First-principles data

Q: What does PBEsol on HSE06 geometries give for Ta in an interstitial position (Ta$_{\mathrm{i}}$) in silicon (charge 0, spin 1/2, about C3v symmetry, nucleus: Si with 4 Si at 2.36 Å, 5.93 Å from the atom with the most spin, mean of 3 alike) (remark: sensitive to the k-mesh)?
A: The net spin within the atom's Voronoi cell is 0.007 electrons.

Q: What does PBEsol on HSE06 geometries give for Zr substituting for Hf (Zr$_{\mathrm{Hf}}$) in monoclinic hafnium oxide (charge -1, spin 1/2, about C1 symmetry, nucleus: Hf with 7 O at 2.07 to 2.25 Å, 3.32 Å from the atom with the most spin)?
A: The net spin within the atom's Voronoi cell is 0.087 electrons.

Task: estimate the PBEsol on HSE06 geometries result for the Ti-H pair (Ti$_{\mathrm{Si}}$–H$_{\mathrm{i}}$) in β-silicon nitride (charge 0, spin 1/2, about Cs symmetry, nucleus: Si with 4 N at 1.69 to 1.76 Å, 2.96 Å from the atom with the most spin, mean of 2 alike).
Answer: net spin within the atom's Voronoi cell 0.018 electrons

Q: What does r2SCAN on HSE06 geometries give for interstitial F in InGaZnO4 (P2/m) (Ga and Zn ordered in rows, charge 0, spin 1/2, about Cs symmetry, nucleus: Zn with 4 O at 1.96 to 1.99 Å, 3.53 Å from the atom with the most spin, mean of 2 alike)?
A: The net spin within the atom's Voronoi cell is 0.007 electrons.

Q: What does DD-PBE0 on HSE06 geometries give for the Al-Cu pair (Al$_{\mathrm{Si}}$–Cu$_{\mathrm{i}}$) in quartz (silica) (P3$_2$21) (charge +1, spin 1/2, about C1 symmetry, nucleus: Al with 4 O at 1.67 to 1.81 Å, part of the defect, 2.73 Å from the atom with the most spin)?
A: The net spin within the atom's Voronoi cell is -0.001 electrons.

Task: estimate the DD-PBE0 on HSE06 geometries result for Cl on C's site next to interstitial H in 4H-SiC (P63mc) (4H polytype, charge +1, spin 1/2, on the quasi-cubic site of C, about C1 symmetry, nucleus: Si with 4 C at 1.88 to 1.89 Å, 4.88 Å from the atom with the most spin).
Answer: net spin within the atom's Voronoi cell 0.009 electrons